Simulation summary

Calculations on an O atom (of a hydroxyl; neighbours Ga at 1.97 Å (which has 5 O), Ga at 2.10 Å (5 O), Ga at 2.23 Å (5 O); H at 0.964 Å; 0.96 Å from the defect) at interstitial H (charge -1; as a hydroxyl; nearest metals Ga at 2.6 Å, Ga at 2.6 Å, Ga at 2.7 Å, Ga at 2.8 Å and Ga at 3.0 Å) in amorphous In-Ga oxide (In:Ga = 1:5) with DFT (r2SCAN) (remark: such values missed their lab check; a learned potential made the glass; metals trap two of the electrons, and in HSE06 such forms are almost never as stable as charge +1; includes a lasting rearrangement of the glass) yield an electric quadrupole coupling constant C_Q of the O-17 nucleus of -7.05 MHz and a quadrupolar asymmetry parameter η_Q of 0.52. With DFT (r2SCAN), we obtain for an O atom (bonded to 3 Ga; 2.44 Å from the defect) at interstitial H (charge -1; as H on metal; nearest metals Ga at 1.6 Å, Ga at 1.9 Å, Ga at 2.9 Å, Ga at 3.0 Å and Ga at 3.4 Å) in amorphous Ga2O3 (remark: such values missed their lab check; a learned potential made the glass; usually not the lowest form at this charge; includes a lasting rearrangement of the glass) an electric quadrupole coupling constant C_Q of the O-17 nucleus of 6.34 MHz and a quadrupolar asymmetry parameter η_Q of 0.51. Calculations on an O atom (neighbours Zn at 1.90 Å (which has 4 O), Zn at 1.97 Å (4 O), Zn at 1.99 Å (4 O), In at 2.17 Å (5 O); 2.78 Å from the defect) at an O vacancy holding one H (charge -1; as H on metal; the missing O was bonded to 1 In, 1 Ga and 1 Zn; nearest metals Zn at 1.7 Å, Ga at 1.7 Å, In at 2.3 Å, In at 2.8 Å and Zn at 3.2 Å) in amorphous In-Ga-Zn-O (In:Ga:Zn = 2:1:3) with HSE06 on r2SCAN geometries (remark: such values missed their lab check; a learned potential made the glass; it may ionize in a larger cell; metals trap two of the electrons, and in HSE06 such forms are almost never as stable as charge +1; the sign means little, as η is near 1) yield an electric quadrupole coupling constant C_Q of the O-17 nucleus of -1.87 MHz and a quadrupolar asymmetry parameter η_Q of 0.97. With HSE06 on r2SCAN geometries, we obtain for an O atom (bonded to 1 In, 1 Ga and 1 Zn; 3.24 Å from the defect) at an O vacancy with one H 3.9 Å away (charge -1; as H on metal; the missing O was bonded to 2 In and 1 Zn; the metals nearest to the vacant site are Ga at 1.1 Å, Zn at 1.8 Å, Zn at 2.0 Å, In at 3.3 Å and Zn at 3.4 Å) in amorphous In-Ga-Zn-O (In:Ga:Zn = 3:1:1) (remark: such values missed their lab check; a learned potential made the glass; it may ionize in a larger cell; metals trap two of the electrons, and in HSE06 such forms are almost never as stable as charge +1) an electric quadrupole coupling constant C_Q of the O-17 nucleus of 5.03 MHz. Calculations on an O atom (bonded to 3 In at 2.05 to 2.14 Å) in glassy In₂O₃ (quenched sample no. 6, free of defects) with LAK on r2SCAN geometries (remark: such values missed their lab check; a learned potential made the glass) yield an electric quadrupole coupling constant C_Q of the O-17 nucleus of 3.76 MHz. With LAK on r2SCAN geometries, we obtain for an O atom (bonded to 2 In and 1 Ga; 3.36 Å from the defect) at an O vacancy (charge 0; the missing O was bonded to 2 In, 1 Ga and 1 Zn; nearest metals Zn at 1.7 Å, Ga at 2.0 Å, In at 2.4 Å, In at 2.6 Å and Ga at 3.2 Å) in amorphous In-Ga-Zn oxide (In:Ga:Zn = 4:1:1) (remark: such values missed their lab check; a learned potential made the glass) an electric quadrupole coupling constant C_Q of the O-17 nucleus of 5.61 MHz. Calculations on an O atom (bonded to 4 In at 2.09 to 2.39 Å) (the lower in coupling of 2 such) in amorphous In-Zn oxide (In:Zn = 5:1) (defect-free, quenched sample 3) with LAK on r2SCAN geometries (remark: such values missed their lab check; a learned potential made the glass) yield an electric quadrupole coupling constant C_Q of the O-17 nucleus of -2.07 MHz. With DFT (r2SCAN), we obtain for an O atom (bonded to 4 Ga; 3.60 Å from the defect) at interstitial H (charge +1; as a hydroxyl; nearest metals Ga at 2.3 Å, Ga at 2.7 Å, In at 2.7 Å, Ga at 2.8 Å and Ga at 2.9 Å) in amorphous InGaO_x (In/Ga = 1/2) (remark: such values missed their lab check; a learned potential made the glass; includes a lasting rearrangement of the glass) an electric quadrupole coupling constant C_Q of the O-17 nucleus of -3.58 MHz and a quadrupolar asymmetry parameter η_Q of 0.69. With DFT (r2SCAN), we obtain for an O atom (bonded to 3 Ga; 2.63 Å from the defect) at interstitial H (charge -1; as H on metal; nearest metals Ga at 1.6 Å, Ga at 2.3 Å, Ga at 2.8 Å, Ga at 2.9 Å and Zn at 3.0 Å) in amorphous GaZnO_x (Ga/Zn = 5/1) (remark: such values missed their lab check; a learned potential made the glass; usually not the lowest form at this charge) an electric quadrupole coupling constant C_Q of the O-17 nucleus of 4.52 MHz and a quadrupolar asymmetry parameter η_Q of 0.45. Calculations on an O atom (bonded to 1 In and 3 Zn at 1.94 to 2.30 Å) in amorphous InZnO_x (In/Zn = 2/1) (quenched sample no. 5, free of defects) with LAK on r2SCAN geometries (remark: such values missed their lab check; a learned potential made the glass) yield an electric quadrupole coupling constant C_Q of the O-17 nucleus of -1.95 MHz. Calculations on an O atom (bonded to 3 In and 1 Ga; 2.65 Å from the defect) at an O vacancy holding two H (charge +2; as one H on metal and a hydroxyl; the missing O was bonded to 3 In and 1 Ga; nearest metals In at 2.1 Å, In at 2.2 Å, Ga at 2.4 Å, In at 2.4 Å and Ga at 3.7 Å) in amorphous In-Ga-Zn oxide (In:Ga:Zn = 3:2:1) with LAK on r2SCAN geometries (remark: such values missed their lab check; a learned potential made the glass; the sign means little, as η is near 1) yield an electric quadrupole coupling constant C_Q of the O-17 nucleus of 1.83 MHz. Calculations on an O atom (bonded to 1 Ga and 2 Zn; 3.71 Å from the defect) at interstitial H (charge -1; as a hydroxyl; nearest metals Ga at 2.4 Å, Zn at 2.7 Å, Ga at 2.8 Å, Ga at 3.0 Å and Ga at 3.0 Å) in amorphous GaZnO_x (Ga/Zn = 2/1) with DFT (r2SCAN) (remark: such values missed their lab check; a learned potential made the glass; metals trap two of the electrons) yield an electric quadrupole coupling constant C_Q of the O-17 nucleus of 3.84 MHz and a quadrupolar asymmetry parameter η_Q of 0.75. Calculations on an O atom (bonded to 1 In and 2 Ga; 3.79 Å from the defect) at an O vacancy holding one H (charge -1; as H on metal; the missing O was bonded to 2 Ga and 1 Zn; nearest metals Ga at 1.5 Å, Ga at 1.5 Å, Zn at 2.0 Å, Zn at 3.8 Å and In at 3.8 Å) in glassy InGaZnO₄ with LAK on r2SCAN geometries (remark: such values missed their lab check; a learned potential made the glass; metals trap two of the electrons, and in HSE06 such forms are almost never as stable as charge +1) yield an electric quadrupole coupling constant C_Q of the O-17 nucleus of 4.68 MHz. With HSE06 on r2SCAN geometries, we obtain for an O atom (neighbours In at 2.09 Å (which has 4 O), In at 2.11 Å (6 O), In at 2.29 Å (5 O), In at 2.49 Å (7 O); 2.86 Å from the defect) at an O vacancy holding two H (charge 0; as two H on metals; the missing O was bonded to 2 In and 2 Ga; nearest metals In at 1.9 Å, Ga at 2.1 Å, In at 2.1 Å, Ga at 2.9 Å and Ga at 3.4 Å) in amorphous In-Ga oxide (In:Ga = 2:1) (remark: such values missed their lab check; a learned potential made the glass; includes a lasting rearrangement of the glass) an electric quadrupole coupling constant C_Q of the O-17 nucleus of 2.16 MHz and a quadrupolar asymmetry parameter η_Q of 0.11. Calculations on an O atom (bonded to 2 In and 1 Ga; 3.23 Å from the defect) at an O vacancy (charge 0; the missing O was bonded to 3 In; nearest metals In at 1.8 Å, In at 2.0 Å, In at 2.5 Å, Zn at 3.4 Å and Ga at 3.5 Å) in amorphous In-Ga-Zn-O (In:Ga:Zn = 2:3:1) with HSE06 on r2SCAN geometries (remark: such values missed their lab check; a learned potential made the glass) yield an electric quadrupole coupling constant C_Q of the O-17 nucleus of 5.47 MHz. With HSE06 on r2SCAN geometries, we obtain for an O atom (bonded to 3 In and 1 Zn; 3.26 Å from the defect) at an O vacancy holding one H (charge -1; as H on metal; the missing O was bonded to 1 In and 2 Zn; nearest metals Zn at 1.8 Å, In at 2.4 Å, Zn at 2.4 Å, In at 3.4 Å and Zn at 3.7 Å) in amorphous InZnO_x (In/Zn = 1/1) (remark: such values missed their lab check; a learned potential made the glass; it may ionize in a larger cell; metals trap two of the electrons, and in HSE06 such forms are almost never as stable as charge +1; the sign means little, as η is near 1) an electric quadrupole coupling constant C_Q of the O-17 nucleus of 2.79 MHz. With LAK on r2SCAN geometries, we obtain for an O atom (bonded to 2 In and 2 Zn; 3.14 Å from the defect) at an O vacancy holding one H (charge +1; as H on metal; the missing O was bonded to 3 In and 1 Zn; nearest metals In at 2.0 Å, In at 2.3 Å, Zn at 2.6 Å, In at 2.7 Å and In at 3.6 Å) in amorphous InZnO_x (In/Zn = 1/3) (remark: such values missed their lab check; a learned potential made the glass) an electric quadrupole coupling constant C_Q of the O-17 nucleus of 2.55 MHz. With HSE06 on r2SCAN geometries, we obtain for an O atom (bonded to 3 In and 1 Ga; 3.91 Å from the defect) at an O vacancy holding one H (charge +1; as H on metal; the missing O was bonded to 3 In and 1 Ga; nearest metals Ga at 2.0 Å, In at 2.1 Å, In at 2.2 Å, In at 2.4 Å and In at 3.6 Å) in amorphous InGaO_x (In/Ga = 3/1) (remark: such values missed their lab check; a learned potential made the glass) an electric quadrupole coupling constant C_Q of the O-17 nucleus of 1.99 MHz. Calculations on an O atom (bonded to 2 In and 2 Zn; 2.61 Å from the defect) (the lower in coupling of 2 such) at interstitial H (charge -1; as H on metal; nearest metals In at 1.9 Å, In at 2.0 Å, Zn at 2.3 Å, Zn at 2.8 Å and In at 3.2 Å) in amorphous In-Ga-Zn-O (In:Ga:Zn = 3:1:2) with LAK on r2SCAN geometries (remark: such values missed their lab check; a learned potential made the glass; usually not the lowest form at this charge) yield an electric quadrupole coupling constant C_Q of the O-17 nucleus of -1.81 MHz. With HSE06 on r2SCAN geometries, we obtain for an O atom (neighbours Zn at 1.87 Å (which has 3 O), Zn at 2.01 Å (4 O), Zn at 2.03 Å (3 O), Zn at 2.03 Å (5 O); 2.61 Å from the defect) at an O vacancy holding one H (charge +1; as H on metal; the missing O was bonded to 4 Zn; nearest metals Zn at 1.7 Å, Zn at 1.9 Å, Zn at 2.1 Å, Zn at 2.4 Å and Zn at 3.4 Å) in amorphous GaZnO_x (Ga/Zn = 1/2) (remark: such values missed their lab check; a learned potential made the glass) an electric quadrupole coupling constant C_Q of the O-17 nucleus of -3.35 MHz and a quadrupolar asymmetry parameter η_Q of 0.71. Calculations on an O atom (bonded to 2 In and 1 Ga; 3.41 Å from the defect) at interstitial H (charge -1; as a hydroxyl; nearest metals Ga at 2.3 Å, Ga at 2.6 Å, In at 2.6 Å, Ga at 2.7 Å and In at 2.7 Å) in amorphous InGaO_x (In/Ga = 1/1) with HSE06 on r2SCAN geometries (remark: such values missed their lab check; a learned potential made the glass; metals trap two of the electrons, and in HSE06 such forms are almost never as stable as charge +1; includes a lasting rearrangement of the glass) yield an electric quadrupole coupling constant C_Q of the O-17 nucleus of 3.09 MHz. Calculations on an O atom (bonded to 1 In, 1 Ga and 2 Zn; 3.16 Å from the defect) at an O vacancy holding one H (charge +1; as H on metal; the missing O was bonded to 2 In and 2 Zn; nearest metals Zn at 1.7 Å, In at 2.2 Å, In at 2.5 Å, Zn at 2.7 Å and Ga at 3.2 Å) in amorphous In-Ga-Zn-O (In:Ga:Zn = 1:1:2) with HSE06 on r2SCAN geometries (remark: such values missed their lab check; a learned potential made the glass) yield an electric quadrupole coupling constant C_Q of the O-17 nucleus of 4.18 MHz. With LAK on r2SCAN geometries, we obtain for an O atom (bonded to 2 Ga and 1 Zn; 3.97 Å from the defect) at interstitial H (charge +1; as a hydroxyl; nearest metals Ga at 2.3 Å, Zn at 2.4 Å, Zn at 2.4 Å, Ga at 2.7 Å and Ga at 3.0 Å) in amorphous In-Ga-Zn-O (In:Ga:Zn = 1:4:1) (remark: such values missed their lab check; a learned potential made the glass; the sign means little, as η is near 1) an electric quadrupole coupling constant C_Q of the O-17 nucleus of 3.26 MHz. With r2SCAN with semicore states, we obtain for an O atom (bonded to 3 Ga and 1 Zn at 1.85 to 2.18 Å) in amorphous GaZnO_x (Ga/Zn = 1/1) (quenched sample no. 5, free of defects) (remark: such values missed their lab check; a learned potential made the glass) an electric quadrupole coupling constant C_Q of the O-17 nucleus of 3.17 MHz.